{"compound": "tetragonal cesium azide", "method": "DD-RSH-CAM with spin-orbit coupling", "calculated DD-RSH-CAM Eg(min. direct) − Eg(fundamental) [eV]": 0.04}
{"compound": "Li2PbGeS4", "space_group": "I-42m", "method": "DD-RSH-CAM with spin-orbit coupling", "calculated DD-RSH-CAM Eg(min. direct) − Eg(fundamental) [eV]": 0.04}
{"compound": "Cs2SrH4", "space_group": "I4/mmm, #139", "method": "DD-RSH-CAM with spin-orbit coupling", "calculated DD-RSH-CAM Eg(min. direct) − Eg(fundamental) [eV]": 0.00}
{"compound": "ordered KBa0.5Sr0.5As", "space_group": "Pmc21, #26", "method": "DD-RSH-CAM with spin-orbit coupling", "calculated DD-RSH-CAM Eg(min. direct) − Eg(fundamental) [eV]": 0.08}
{"compound": "ordered Mg0.25Zn0.75S", "space_group": "P-43m, #215", "method": "DD-RSH-CAM with spin-orbit coupling", "calculated DD-RSH-CAM Eg(min. direct) − Eg(fundamental) [eV]": 0.00}
{"compound": "BeInAlS4", "space_group": "Pnma, #62", "method": "DD-RSH-CAM with spin-orbit coupling", "calculated DD-RSH-CAM Eg(min. direct) − Eg(fundamental) [eV]": 0.02}
{"compound": "K3HS", "space_group": "P21/m, #11", "method": "DD-RSH-CAM", "calculated DD-RSH-CAM Eg(min. direct) − Eg(fundamental) [eV]": 0.02}
{"compound": "RbAlH2", "space_group": "Pnma, #62", "method": "DD-RSH-CAM with spin-orbit coupling", "calculated DD-RSH-CAM Eg(min. direct) − Eg(fundamental) [eV]": 0.00}
{"compound": "lithium tetrafluoroborate", "space_group": "Cmcm, #63", "method": "DD-RSH-CAM", "calculated DD-RSH-CAM Eg(min. direct) − Eg(fundamental) [eV]": 0.04}
{"compound": "cubic CsPbF3", "space_group": "Pm-3m", "method": "DD-RSH-CAM with spin-orbit coupling", "calculated DD-RSH-CAM Eg(min. direct) − Eg(fundamental) [eV]": 0.00}
{"compound": "Tl2SnF6", "space_group": "P-3m1, #164", "method": "DD-RSH-CAM with spin-orbit coupling", "calculated DD-RSH-CAM Eg(min. direct) − Eg(fundamental) [eV]": 0.14}
{"compound": "ordered PbBr0.5Cl1.5", "space_group": "Pmn21, #31", "method": "DD-RSH-CAM with spin-orbit coupling", "calculated DD-RSH-CAM Eg(min. direct) − Eg(fundamental) [eV]": 0.02}